Calculated properties

HSE06 predicts that an O vacancy with added F near the interface of amorphous SiO2 on β-Ga2O3(-201) (depth 1.0 Å in β-Ga2O3 (from interface 1)) (remark: one site in one model; not checked against measurements) has a binding energy (positive if bound) relative to interstitial F 5.7 Å into the amorphous SiO2 (Fermi level at the VBM of β-Ga2O3) of 0.31 eV, a binding energy (positive if bound) relative to interstitial F 5.7 Å into the amorphous SiO2 (Fermi level at mid-gap of β-Ga2O3) of 1.84 eV and a binding energy (positive if bound) relative to interstitial F 5.7 Å into the amorphous SiO2 (Fermi level at the CBM of β-Ga2O3) of 0.79 eV.